Simulation summary

Task: estimate the r2SCAN meta-GGA result for an O atom (neighbours Zn at 1.92 Å (which has 4 O), Zn at 2.05 Å (5 O), In at 2.10 Å (4 O), In at 2.36 Å (6 O); 2.94 Å from the defect) at an O vacancy (charge +1; the missing O was bonded to 2 In, 1 Ga and 1 Zn; nearest metals Zn at 2.2 Å, In at 2.2 Å, In at 2.4 Å, Ga at 2.8 Å and Zn at 3.2 Å) in glassy InGaZnO4 (remark: a learned potential made the glass; it may ionize in a larger cell; this form is never the stable one in HSE06).
Answer: net s spin on the atom (in its PAW sphere) 0.007 electrons and net p spin on the atom (in its PAW sphere) 0.059 electrons

Task: estimate the r2SCAN meta-GGA result for bulk GaN (P63mc) in which germanium occupies 2.78% of the nitrogen positions (impurity density 1.2×10²¹ cm⁻³) (neutral dopants in a periodic supercell, undoped r2SCAN lattice parameters, without SOC) (remark: not checked against measurements; the valence band edge is ill-defined).
Answer: calculated mean energy of the minority-spin Ge p level in the gap (above the valence band edge) 1.02 eV, calculated bottom of the minority-spin Ge p level in the gap (above the valence band edge) 0.67 eV, calculated top of the minority-spin Ge p level in the gap (above the valence band edge) 1.51 eV, filling of the minority-spin Ge p level in the gap 67 % and share on Ge of the minority-spin Ge p level in the gap 30 %

Task: estimate the PBEsol + defect scattering theory result for a substitutional Mg atom (Mg_Cu) in cubic copper (space group Fm-3m, No. 225).
Answer: residual resistivity in the dilute limit 0.680 μΩ cm per at.%

Q: What does r2SCAN meta-GGA give for an O atom (bonded to 1 Ga and 2 Zn; 2.76 Å from the defect) at an O vacancy (charge +2; the missing O was bonded to 1 In, 1 Ga and 1 Zn; nearest metals Zn at 2.4 Å, In at 2.9 Å, Ga at 3.2 Å, Ga at 3.3 Å and Ga at 3.4 Å) in amorphous oxide with a metal composition of In:Ga:Zn = 1:3:2 (remark: not checked against measurements; a learned potential made the glass; without the cell's charged background, about 0.2 eV higher per unit of positive charge; with the core hole its sign may differ)?
A: The initial-state O 1s binding-energy shift (relative to its element's mean in the defect-free film) is -0.69 eV and the initial-state O 1s binding-energy shift (relative to the same atom without the defect) is 0.02 eV.

Task: estimate the ωB97M-V//ωB97X-D3(BJ) result for gaseous NH2CH2CH2CH2 (remark: not checked against measurements).
Answer: adiabatic electron affinity 0.21 eV

Task: estimate the PBE0-D3(BJ) result for the gas-phase reaction cyclo[CH(CH3)CH2CH2CH2CH2] → cyclo[C(CH3)CH2CH2CH2CH] + H2 (remark: not checked against measurements).
Answer: reaction enthalpy at 298 K 114.3 kJ/mol and reaction entropy at 298 K and 1 bar 127 J/(mol K)

Task: estimate the LAK on r²SCAN geometries result for an O atom (bonded to 1 In and 3 Zn; 3.65 Å from the defect) at an O vacancy (charge +2; the missing O was bonded to 2 In and 2 Zn; nearest metals In at 2.4 Å, Zn at 2.7 Å, In at 2.8 Å, Zn at 3.2 Å and In at 3.6 Å) in amorphous oxide with a metal composition of In:Ga:Zn = 2:1:2 (remark: such values missed their lab check; a learned potential made the glass; includes a lasting rearrangement of the glass).
Answer: quadrupole coupling C_Q of ¹⁷O 2.61 MHz

Task: estimate the HSE06 + transition-state theory with a kT/h prefactor result for a regular carbon-carbon bond close to the polar-face 4H-SiC/SiO2 interface in model 4 (1.1 Å into the 4H-SiC from interface 1, the Si face, (0001), of 4H-SiC against SiO2, total charge +1, reaction: among the atoms of C-H-C, a step that breaks C-H and forms C-C and O-H) (remark: one path at one site in one model; a more direct path may be much lower; not checked against measurements).
Answer: log10 of the zero-point-corrected forward rate per second (at 125 °C) -3.8 and log10 of the zero-point-corrected forward rate per second (at 400 °C) 3.2

Task: estimate the DFT-LDA result for rutile TiO2 with 2 Gd for Ti and 1 O vacancy in 8 formula units (lowest arrangement found, stress-free, space group C2, the ideal rutile cell's axes a ≤ b, single domain at 0 K and fixed strain) (remark: the same calculation in r2SCAN+rVV10 missed its lab check; undoped rutile TiO2 comes out much too soft).
Answer: permittivity between fields of ±1 MV/cm (along c) 49.9, polarization induced by 1 MV/cm (along c) 4.33 μC/cm² and energy density stored at 1 MV/cm (along c) 2.18 J/cm³

Q: What does B2GP-PLYP-D3(BJ)//ωB97X-D3(BJ) give for the gas-phase dissociative ionization e⁻ + nPrCHO → CH2CH2CHO + CH3⁺ + 2 e⁻ (parent molecule: butanal) (remark: this method's mean absolute error is over its lab check's limit)?
A: The thermochemical threshold energy at 0 K is 13.44 eV.

Task: estimate the PBE0-D3(BJ)//ωB97X-D3(BJ) result for gaseous BH(CO) (name: carbonylhydridoboron) (remark: the singlet is spin-contaminated, so the true gap is probably about twice this).
Answer: electronic energy of the singlet relative to the triplet 0.27 eV

Task: estimate the HSE06 hybrid DFT result for monoclinic (P21/c) Hf0.5Zr0.5O2 with La on 6.25% of the cation sites and P on 6.25% of the cation sites (stress-free, one quasi-random Hf14Zr14La2P2O64 cell) (remark: not checked against measurements).
Answer: mean optical permittivity 4.21

Q: What does r²SCAN + Boltzmann transport with a constant mean free path give for hexagonal Li2Pd (space group P6/mmm, No. 191) (r2SCAN lattice parameters and atomic positions) (remark: this method missed its lab check; the lattice has imaginary phonons at 295 K in one or more functionals; so anisotropic that a polycrystal's value can lie far from the mean)?
A: The ordinary weak-field Hall coefficient at 295 K (negative if electron-like) (field along a) is -1.66 ×10⁻¹⁰ m³/C, the ordinary weak-field Hall coefficient at 295 K (negative if electron-like) (field along c) is -3.33 ×10⁻¹⁰ m³/C and the ordinary weak-field Hall coefficient at 295 K (negative if electron-like) (averaged over directions) is -2.22 ×10⁻¹⁰ m³/C.

Task: estimate the r2SCAN meta-GGA result for an In atom (bonded to 5 O; 3.49 Å from the defect) at an O vacancy (charge 0; the missing O was bonded to 1 In and 2 Ga; nearest metals Ga at 1.6 Å, Ga at 1.9 Å, In at 2.0 Å, Ga at 3.2 Å and In at 3.2 Å) in amorphous In-Ga mixed oxide with a molar In-to-Ga ratio of 3:1 (remark: not checked against measurements; a learned potential made the glass; with the core hole its sign may differ).
Answer: initial-state In 1s binding-energy shift (relative to its element's mean in the defect-free film) -0.49 eV and initial-state In 1s binding-energy shift (relative to the same atom without the defect) -0.14 eV

Q: What does RPBE//rev-vdW-DF2 give for dissociation of adsorbed SiCl3F into adsorbed SiCl3 and an adsorbed F atom on Si-terminated IrSi(011) (axes b < a < c) (remark: the path may rise further; only an estimate, as no saddle converged; further bonds break past the saddle)?
A: The energy of the transition state relative to the gas-phase reactant is 1.32 eV.

Task: estimate the RPBE//rev-vdW-DF2 result for SiH2SiH2* on Si-terminated CoSi2(111) (remark: the same calculation in rev-vdW-DF2 missed its lab check; a bond is so stretched that an adsorbate may be little more than its pieces; some starts fell apart, so it may be short-lived).
Answer: formation energy (against SiH4(g) and H2(g)) -0.78 eV

Q: What does r²SCAN+rVV10 give for atomic H adsorbed on Si(100)-(2×1), with one NH2 and one H on each dimer, and every NH2 on the same side of the row (coverage 0.85 per nm²) (remark: a self-trapped state could be lower; the gap nearly closes, so it's sensitive to the cell and method)?
A: The net Bader charge on the adsorbate is 0.43 e, the vacuum level shift on adsorption is -1.02 eV and the magnitude of the adsorbate's Hirshfeld spin moment is 0.00 μB.

Task: estimate the r²SCAN+rVV10 result for an F atom (bonded to Si of the surface) of reacted SiF4 (split into F3Si (on N) and F (on Si)) on amorphous Si3N4 surface with 4.3 NH2 and 4.3 NH groups per nm² (θ = 0.86 nm⁻²) (remark: one small patch, and a learned potential made the glass; the surface is metastable, as it has a lower form; other products may be lower).
Answer: bond length F-Si (to the surface) 1.62 Å and height above the adsorbate-free surface's top heavy atom -0.7 Å

Q: What does r²SCAN+rVV10 give for antipolar orthorhombic (Pbca) Hf0.5Zr0.5O2 with Ca on 3.12% of the cation sites and compensating vacancies on 1.56% of the O sites (clamped to the polar phase's (111) plane at +3% biaxial strain, in its own lowest orientation, one quasi-random Zr16Hf15CaO63 cell)?
A: The volume per cation site is 34.78 Å³ and the mean in-plane stress (positive if tensile) is 10.4 GPa.

Task: estimate the r²SCAN+rVV10 result for a surface W atom (bonded to H and 10 W, and to C and Zr of the adsorbate; level with the adsorbate-free surface's top heavy atom) beside reacted Zr(NMe2)4 (split into C8H23N4Zr (on W) and H (on W)) on bare W(110) (coverage 0.88 per nm²) (remark: other products may be lower).
Answer: bond length W-H 1.83 Å, shortest bond length W-W 2.67 Å, longest bond length W-W 3.18 Å, bond length W-C (to the adsorbate) 2.16 Å and bond length W-Zr (to the adsorbate) 3.58 Å

Task: estimate the PBEsol ΔSCF on r²SCAN+rVV10 geometries result for a C atom (bonded to H and 2 C, and to Ir of the surface; C-C 1.50 to 1.52 Å, C-surface Ir 2.10 Å; one of 2 alike) of intact adsorbed RuCp2 on bare Ir(111) (coverage 0.98 per nm²) (remark: not checked against measurements; partly dissociated, with a bond stretched by over 18%; at best metastable, as a reacted form is lower).
Answer: core-level C 1s binding-energy shift (relative to C bonded to H, 2 C and Ru in gaseous RuCp2, after adding the adsorbate-free surface's work function) -0.82 eV

Task: estimate the rev-vdW-DF2 result for SiH3(NiPr2) adsorbed on TiN(111), with a full layer of O in the places of the next N, and H on one O in three (coverage 1.08 per nm², intact) (remark: not checked against measurements; an idealized termination).
Answer: adsorption energy (negative if bound) -0.88 eV

Q: What does HSE06 hybrid DFT give for the N-vacancy pair (N_O–Vac_O) in monoclinic zirconia (space group P21/c, No. 14) (defect charge 0, S = 1/2, O positions (4 × Zr, d_avg = 2.21 Å) and (3 × Zr, d_avg = 2.09 Å), ~C1 point symmetry)?
A: The net spin on all the N atoms is 0.05 electrons, the net spin on all the O atoms is 0.26 electrons and the net spin on all the Zr atoms is 0.69 electrons.

Task: estimate the scalar-relativistic LDA result for an isolated pair of neutral Be and Co atoms (lowest electronic state found, relative to the separate atoms) (remark: not checked against measurements).
Answer: interaction energy (0.8 Å apart) 39.36 eV, interaction energy (0.9 Å apart) 22.01 eV, interaction energy (1 Å apart) 12.58 eV, interaction energy (1.1 Å apart) 6.986 eV, interaction energy (1.2 Å apart) 3.187 eV and interaction energy (1.3 Å apart) 0.808 eV